[r2SCAN] CoPt2RuSi4 (space group Pm), at a pressure of 6 GPa: lattice parameter along the a axis = 5.394 angstrom, cell parameter along the b axis = 3.272 angstrom, lattice parameter c = 6.085 angstrom, theoretical density = 10.24 g/cm3, mean nearest-neighbour distance = 2.332 angstrom